Simulation summary

DFT (LDA) run on TiNbSn2As2 (space group P4mm, #99), +4.5% biaxial strain in the (001) plane finished: density of states within about 0.2 eV of the Fermi energy = 0.491 states/eV per atom, strain energy = 56.89 meV/atom, avg. in-plane stress (+ = tension) = 9.454 GPa
hybrid DFT (HSE06) run on ZrIr7 (space group Fm-3m, #225) finished: calculated band gap Eg = 0.0 eV
LAK run on NiAu3In (space group I4mm, #107) finished: density of states within about 0.2 eV of the Fermi energy = 0.487 states/eV per atom
DFT (r2SCAN) run on MnPd8 (space group I4/mmm, #139), spins alternating (110) planes (remark: doubtful) finished: energy referenced to the solution from a ferromagnetic initial guess = 52.20 meV per Mn atom
DFT (PBEsol) run on Na2SnMoN4 (space group I-4, #82) (remark: doubtful) finished: directional harmonic mean hole mass ⟨1/mh*⟩⁻¹ = 1.964 mₑ
WC run on Fe3CoSi4 (space group R3), +2.4% biaxial strain in the (0001) plane finished: magnetization M = 0.3 μB/atom
SCAN+rVV10 run on tetragonal strontium hafnate, +1.5% uniaxial strain along [110], other dimensions held (remark: doubtful) finished: directional harmonic mean hole mass ⟨1/mh*⟩⁻¹ = 2.164 mₑ
PET-OMat-S (machine-learned potential) run on TaMn4Al3 (space group P4/mmm) finished: lowest zone-centre optic mode frequency (negative when imaginary) = 93.89 cm^-1